First-principles data

## rock salt Al0.75Sc0.25N with Mg on 2.08% of the cation sites and Hf on 2.08% of the cation sites, stress-free, one quasi-random Al34Sc12HfMgN48 cell
PBEsol results
remark: not checked against measurements
lattice constant a: 4.191 Å